K₆HgSe₄ [P6₃mc] by r²SCAN+rVV10, harmonic -> root-mean-square displacement of K along one axis at 298 K by r2SCAN 0.171 Å